{"formula": "ScAu6Si2", "sg": "P4/mmm", "xc": "DFT (r2SCAN)", "stiffness matrix element C11 [GPa]": 154, "stiffness matrix element C12 [GPa]": 114, "stiffness matrix element C13 [GPa]": 133, "stiffness matrix element C33 [GPa]": 178, "stiffness matrix element C44 [GPa]": 27.5, "stiffness matrix element C66 [GPa]": 15.4}